At the r²SCAN+rVV10 level, GaPSe₄ (I4̄) shows an electron mass (in the ab plane) of 0.78 m_e and an electron mass (along c) of 0.55 m_e.
At the r²SCAN level, NaCe₃S₆ (Cmc2₁) shows an electron mass (along a) of 50 m_e.
According to r²SCAN+rVV10, PON₃H₆ (P2₁/c) has an electron mass (at 11° from c) of 0.49 m_e, an electron mass (along b) of 0.51 m_e and an electron mass (at 11° from the normal to the bc plane) of 0.55 m_e.
According to r²SCAN+rVV10, C₁₈H₁₄N₄O₂ (P1̄) has an electron mass (at 5° from [01−1]) of 0.62 m_e, an electron mass (at 2° from the normal to the bc plane) of 2.3 m_e and an electron mass (at 21° from [011]) of 5.1 m_e.